Compound, Space group, Theory, Result
Tl3La2USe6, C2/m, r²SCAN+rVV10, conduction-band effective mass 1.40 m0
RbTlIBr, P4/mmm, r²SCAN+rVV10, in-plane (ab) hole effective mass 1.0 m0; effective hole mass along the crystallographic c axis 0.24 m0
MoRh2Cu, I4/mmm, DFT-r2SCAN, electron occupation of the 4d subshell per molybdenum atom 5.1; Mo 4d-band center vs. E_F (occupied states) -3.24 eV; electron occupation of the 4d subshell per rhodium atom 8.2; Rh 4d-band center vs. E_F (occupied states) -3.09 eV; electron occupation of the 3d subshell per copper atom 9.6; Cu 3d-band center vs. E_F (occupied states) -3.10 eV
La6NiAl2, P-62m, DFT-r2SCAN, Re(ε) at 633 nm -14; imaginary part of the dielectric constant at a wavelength of 633 nm 22
AuSiF6, P-1, DFT-HSE06, calculated minimum direct energy gap 3.24 eV; calculated SOC-corrected band gap 3.11 eV
PbNbS2, P63/mmc, DFT-r2SCAN, ⟨V_Bader⟩(Pb) 29.6 Å³; ⟨V_Bader⟩(Nb) 13.2 Å³; ⟨V_Bader⟩(S) 22.8 Å³
Rb5PtAs2, P63/mmc, r²SCAN+rVV10, magnitude of the spin contribution to the platinum magnetic moment in the presence of SOC 0.28 μB
Mg5Ga, P-6m2, DFT-r2SCAN, average Bader charge of Ga -1.86 e